First-principles data

## bare Mo(110) versus hydroxylated wurtzite ZnO(0001), with 5.6 bridging OH per nm², initial uptake of MoO2Cl2 with no inhibitor, precursor at 10 Pa
transition-state theory on r2SCAN+rVV10 (no better than guessing on published processes) results
remark: this method missed its lab check on sticking probabilities; first steps on ideal surfaces, not a film's selectivity; this approach missed its lab check on selectivity; uptake on Mo(110) may be too high; uptake on ZnO may be too high
log10 of the Mo(110)/ZnO uptake rate ratio at 250 °C: 0.0
log10 of the Mo(110)/ZnO uptake rate ratio at 400 °C: 0.0
log10 of the Mo(110)/ZnO uptake rate ratio at 550 °C: 0.0